compound  space group  case  functional  remark  energy of defect formation with the Fermi level at the gap centre [eV]  defect charge state q (E$_{F}$ at midgap) [e]
GaAlSb2  P-4m2  Ge on Ga's site, an ordered alloy, with the pure elements as reservoirs  r2SCAN+rVV10 with HSE06 band edges  not checked against measurements  0.95  1